DFT results

MACE-MPA-0 (machine-learned potential) run on MgCo2P2 in Fmmm finished: single-crystal elastic constant C44 = 39.39 GPa, Poisson's ratio (Voigt–Reuss–Hill average) = 0.332, longitudinal sound speed in the polycrystalline material = 6.192 km/s, polycrystalline transverse sound velocity = 3.108 km/s, Debye temperature derived from elastic moduli = 445.1 K
MACE-MPA-0+D3(BJ) (machine-learned potential) run on Rb₄SeTe in R-3m, rhombohedral finished: single-crystal elastic constant C44 = 6.28 GPa, Poisson's ratio (Voigt–Reuss–Hill average) = 0.295, longitudinal sound speed in the polycrystalline material = 2.693 km/s, polycrystalline transverse sound velocity = 1.451 km/s, Debye temperature derived from elastic moduli = 134.1 K
PET-OMat-S (machine-learned potential) run on Ni₃Sb in I4/mmm, tetragonal finished: single-crystal elastic constant C44 = 75.64 GPa, Poisson's ratio (Voigt–Reuss–Hill average) = 0.328, longitudinal sound speed in the polycrystalline material = 5.122 km/s, polycrystalline transverse sound velocity = 2.592 km/s, Debye temperature derived from elastic moduli = 369.0 K
MACE-MPA-0 (machine-learned potential) run on Sr₄SnO₆ in R-3c, rhombohedral finished: single-crystal elastic constant C44 = 45.61 GPa, Poisson's ratio (Voigt–Reuss–Hill average) = 0.278, longitudinal sound speed in the polycrystalline material = 5.321 km/s, polycrystalline transverse sound velocity = 2.950 km/s, Debye temperature derived from elastic moduli = 388.2 K
PET-OMAD-S (machine-learned potential) run on BaSr₄Zn in P4/mmm, tetragonal finished: single-crystal elastic constant C44 = 10.97 GPa, Poisson's ratio (Voigt–Reuss–Hill average) = 0.211, longitudinal sound speed in the polycrystalline material = 2.727 km/s, polycrystalline transverse sound velocity = 1.651 km/s, Debye temperature derived from elastic moduli = 153.5 K
PET-OMAD-S (machine-learned potential) run on Ca2Cu4SiGe in P-3m1 finished: single-crystal elastic constant C44 = 21.51 GPa, Poisson's ratio (Voigt–Reuss–Hill average) = 0.237, longitudinal sound speed in the polycrystalline material = 4.779 km/s, polycrystalline transverse sound velocity = 2.805 km/s, Debye temperature derived from elastic moduli = 355.0 K
HSE06 run on LiFeHfTiO₆ in R3, rhombohedral finished: single-crystal elastic constant C44 = 50.06 GPa, largest atomic spin magnetic moment = 4.138 μ_B, energy of mixing ΔE_mix (reference states: LiFeTi₂O₆ and LiFeHf₂O₆, both in space group R3) = 4.923 meV/atom, Poisson's ratio (Voigt–Reuss–Hill average) = 0.309, longitudinal sound speed in the polycrystalline material = 6.293 km/s, polycrystalline transverse sound velocity = 3.308 km/s
PET-OMAD-S (machine-learned potential) run on Ag3CuIn3 in P63/mmc finished: single-crystal elastic constant C44 = 18.30 GPa, Poisson's ratio (Voigt–Reuss–Hill average) = 0.407, longitudinal sound speed in the polycrystalline material = 3.157 km/s, polycrystalline transverse sound velocity = 1.249 km/s, Debye temperature derived from elastic moduli = 157.6 K